Simulation summary

r²SCAN predicts that the (100) facet of Mo5Bi14O36 [C2, No. 5] (O-terminated, with BiO beneath and, on the other side, BiO-terminated, with O beneath) has a mean surface energy of 0.41 J/m², a filled surface states above valence top of 0.11 eV and a mean tensile surface stress averaged over directions of -0.3 N/m.